First-principles data

With rev-vdW-DF2, we obtain for the reaction CHCC(O)CHCHCC* → CHCCCHCHCC* + O* on Rh(100) (remark: this method missed its lab check) an activation barrier from the adsorbed reactant of 1.20 eV.